HfSnS4 (space group P-3m1), Al substituting for Hf, 1 in 4
functional: rev-vdW-DF2
substitution energy: 3.2 eV

ZrNbO4 (space group P-4m2)
functional: DFT-PBE
lattice constant a: 3.594 Å
lattice constant c: 5.174 Å

In2Ga3AlN6 (space group P3m1)
functional: PET-OMat-S (machine-learned potential)
bulk modulus: 148 GPa

Cd4HgS5(100) surface (space group I-4m2), thickness t = 6.3 Å
functional: LAK
remark: doubtful: it includes the strain energy of another functional's geometry
surface energy: 0.5 J/m2